First-principles data

aluminum nitride (AlN), Li_Al–Y_Al center, charge -1, spin 1/2, about Cs symmetry, nucleus: Al with 4 N at 1.84 to 1.91 Å, 1.84 Å from the atom with the most spin, mean of 2 alike by PBEsol on HSE06 geometries (remark: the isotropic part lacks core polarization) -> isotropic ²⁷Al hyperfine coupling a -17.6 MHz, axial ²⁷Al hyperfine coupling b (A∥ = a + 2b) 0.66 MHz